Calculated properties

compound; space group; system; method; remark; result
ZrC (zirconium(IV) carbide); No. 225; Mg interstitial (Mgᵢ); r2SCAN meta-GGA; not checked against measurements; dissolution energy of Mg, referenced to bulk Mg 6.72 eV
α-cristobalite SiO2(101) with 4.9 single silanols per nm²; -; band of the symmetric Al-C stretch of CH3 bonded to Al (one mode per cell) at the reacting site after the step Hf-O-H* + AlMe3 → Hf-O-AlMe2* + CH4 (earlier: HfCl4 binds at O-H and loses Cl as HCl, then H2O replaces the grafted group's Cl with OH, releasing HCl (three times)), 1.6 nm² cell; rev-vdW-DF2; the product may have lower forms; mean internuclear distance r of the bonds taking part in the stretch 1.974 angstrom
BAs (F-43m) with a substitutional beryllium concentration of 1.1×10²¹ cm⁻³ (3.12% of the boron sublattice); -; periodically repeated neutral dopants, lattice constants fixed at the undoped r2SCAN values, no SOC; HSE06 on r2SCAN geometries; not checked against measurements; "rigid-band Fermi energy measured downward from the valence band edge of the dopant-free host at matched hole density 0.385 eV; DOS(EF) of the pristine host under equivalent rigid-band hole doping 4.7e+21 per eV per cm³"
a-In–Ga–Zn–O with cation ratio In:Ga:Zn = 2:1:2; -; "Zn atom (bonded to 4 O; 2.64 Å from the defect) at an O vacancy holding two H (charge +2; as one H on metal and a hydroxyl; the missing O was bonded to 2 In and 1 Zn; nearest metals In at 1.8 Å, Zn at 2.5 Å, Zn at 2.7 Å, In at 2.8 Å and Zn at 3.2 Å)"; LAK on r2SCAN geometries; "such values missed their lab check; a learned potential made the glass; the structure isn't a minimum in HSE06; includes a lasting rearrangement of the glass"; nuclear quadrupole coupling constant C_Q of ⁶⁷Zn -25.3 MHz
bulk NiCl2; R-3m; etch reaction NiCl2(s) + 2 CH3COOH(g) → Ni(CH3COO)2(g) + 2 HCl(g); HSE06-D3(BJ)//r2SCAN+rVV10; "only r2SCAN+rVV10 has a lab check's verdict; a structure isn't fully relaxed; another spin state is close in energy"; energy change of the overall reaction per etched atom 2.97 eV
decomposition of surface-bound N₂O to surface-bound N₂ and O on Rh(111) with 3.0 coadsorbed PF₃ per nm²; -; A = 1.01 nm²; harmonic transition-state theory on rev-vdW-DF2; this method missed its lab check on clean surfaces' barriers; "log10 of the forward rate constant in s⁻¹ at 200 °C 11.5; log10 of the forward rate constant in s⁻¹ at 300 °C 11.6; log10 of the forward rate constant in s⁻¹ at 400 °C 11.6; log10(k_rev/s⁻¹) at 300 °C, per site at unit coverages -10.8; log10 of the probability of reaction per impinging gas molecule at 300 °C, provided the layer does not block it -0.1"
polar o-phase (Pca21) HfO₂ (100) film with 6 layers of metal ions and vacuum on both sides; -; polar axis c, 1×2 cell, bare, doped with 1 N for O and 1 F for O per 51 Å² cell, dopants in the second cation layer; one-shot HSE06 on r2SCAN+rVV10 orbitals and geometries; "not checked against measurements; the doped film is only metastable"; N incorporation energy from HF and NH₃ with H₂O formed 1.809 eV per N
reaction Al(CH3)3* → Al(CH3)2* + CH3* on Ru(10-15) precovered with 2.4 Me-amd per nm²; -; 1.69 nm² cell, Me-amd: N,N'-dimethylacetamidinate; rev-vdW-DF2; the barrier may be far too high, as the path may not begin at the reactant's lowest pose; "Al-C bond length in the transition state (breaking bond) 2.85 angstrom; transition-state imaginary-mode wavenumber with immobile slab atoms, sign dropped 46 cm⁻¹; q_ads(TS), net Bader charge 0.32 e; ZPE(TS) − ZPE(reactant state) -0.05 eV"